First-principles data

tetragonal TiMoRu<sub>2</sub> (P4/mmm) | WC (remark: doubtful: the average over energy may be far from the value at the Fermi level itself, and can even change the other way) | density of states within about 0.2 eV of the Fermi level 0.749 states/eV per atom
rhombohedral Al<sub>7</sub>PAs<sub>6</sub> (R3m), (0001)-plane biaxial strain: +1% | PET-MAD-S 1.6 (machine-learned potential) | energy relative to the unstrained cell 2.335 meV/atom | mean in-plane stress, positive in tension 1.582 GPa
rhombohedral ordered Al<sub>0.5</sub>Ga<sub>1.5</sub>NAs (R3m) | DFT (LDA) | energy of formation -0.37 eV per atom
infinite-layer LaNiO<sub>2</sub>, +1.6% strain applied along the [001] axis | DFT-PBEsol (remark: doubtful) | energy relative to the unstrained cell 2.237 meV/atom | uniaxial stress, positive in tension 3.557 GPa
La2Ir4GeSn3 (P-4m2) | PET-MAD-S 1.6 (machine-learned potential) | elastic constant C44 23.71 GPa | Poisson's ratio (Hill average) 0.389 | longitudinal speed of sound in a polycrystal 3.731 km/s | transverse speed of sound in a polycrystal 1.589 km/s | elastic Debye temperature 193.4 K
Ge3Sn2S3Se7 (P3m1) | rev-vdW-DF2 | energy of formation -0.22 eV per atom
trigonal V<sub>2</sub>IrNi<sub>2</sub>Si<sub>4</sub> (P3m1) | PBEsol+DMFT | largest lasting moment of a d shell in the paramagnet 0.783 μB | largest instantaneous moment of a d shell 2.088 μB | mass enhancement of the quasiparticles 1.596
orthorhombic ordered Hf<sub>0.25</sub>Ti<sub>0.75</sub>O<sub>2</sub> (Immm) | DFT-HSE06 | computed smallest direct gap 3.791 eV | hole mass (harmonic mean over directions) 2.249 m_e